r²SCAN gives Al2 Co1 Cr3 S8 in #160 (remark: without LO-TO splitting) a highest optical phonon frequency at Γ of 415 cm-1.

r2SCAN+rVV10 gives Cl5 Sn2 Tl1 in #140 (remark: without LO-TO splitting) a highest optical phonon frequency at Γ of 251 cm-1.

r2SCAN+U gives Mo1 Nb1 O4 in #65 (remark: has imaginary modes; without LO-TO splitting) a highest optical phonon frequency at Γ of 772 cm-1.

r2SCAN+rVV10 gives o'-P2O5 (remark: without LO-TO splitting) a highest optical phonon frequency at Γ of 1403 cm-1.

r2SCAN+rVV10 gives CdI2-type PdTe2 (remark: without LO-TO splitting) a highest optical phonon frequency at Γ of 181 cm-1.

r2SCAN+rVV10 predicts that As1 Ga3 Se3 in #8 (remark: without LO-TO splitting) has a highest optical phonon frequency at Γ of 296 cm-1.

r²SCAN gives Al1 In1 O6 Ru1 in #163 (remark: without LO-TO splitting) a highest optical phonon frequency at Γ of 734 cm-1.

r2SCAN+rVV10 predicts that La1 S1 Sb1 Zn1 in #166 (remark: without LO-TO splitting) has a highest optical phonon frequency at Γ of 273 cm-1.

r2SCAN+U gives O7 Sr3 Ti1 V1 in #107 (remark: without LO-TO splitting) a highest optical phonon frequency at Γ of 704 cm-1.

r²SCAN predicts that La4 O7 Rh1 in #12 (remark: without LO-TO splitting) has a highest optical phonon frequency at Γ of 586 cm-1.

r²SCAN predicts that ZrNi4Zn in F-43m (remark: without LO-TO splitting) has a highest optical phonon frequency at Γ of 386 cm-1.

r²SCAN predicts that BaIr2In9 in P6/mmm (remark: without LO-TO splitting) has a highest optical phonon frequency at Γ of 255 cm-1.